With r2SCAN, we obtain for tetragonal Cu₂HgSiSe₄ (I4̄2m) (-1.5% (001) biaxial strain) a softest optical mode frequency at q = 0 (negative if unstable) of 35.34 1/cm.
Calculations on CdI2-type VI₂ (under uniaxial strain of -3% in the [11̄00] direction) with rVV10 yield a net magnetization of 1.00 μB/atom.